HfFeB4 (Cmmm), C_i (q = 0), 24 atoms/cell / optB86b-vdW / average DOS within approximately ±0.4 eV of the Fermi level 0.366 states/eV per atom
CaAuAl (P4/nmm), (100) facet, 10.7 Å thick film / r2SCAN+SOC / electron work function 3.67 eV
AlB2-type YB2 (P6/mmm), Sr substituting for Y, 1 in 8 / r2SCAN meta-GGA / average DOS within approximately ±0.4 eV of the Fermi level 0.316 states/eV per atom
Ta5Ti3C8 (C222), Mg_Ti (site 2 of 2), 1 of 6 replaced / GGA-PBEsol / substitutional energy 3.06 eV